1. H$_{3}$O⁺-mediated Si–O bond hydrolysis in Si(OH)$_{3}$–OSiH$_{3}$ (SiO$_{2}$ cluster model) in aqueous solution, 1 further explicit water, etchant at 1 mol/L, associative path: LC-ωPBE-D3(BJ)/SMD//B3LYP-D4 (remark: this method missed its lab check; the change with temperature is unreliable; with so few waters the separated reactants lie too high, so the etchant seems too reactive) lg(k/s⁻¹) per bond from Eyring theory at 80 °C and c(etchant) = 1 mol/L 0.1, lg(k/s⁻¹) per bond from Eyring theory at 160 °C and c(etchant) = 1 mol/L 1.0